Calculations on AgNi3Mn2 (space group P4/mmm) with PBEsol yield a heat of formation of 0.08 eV per atom.
Calculations on GaIn3S6 (space group R3) with PBEsol yield a heat of formation of -0.58 eV per atom.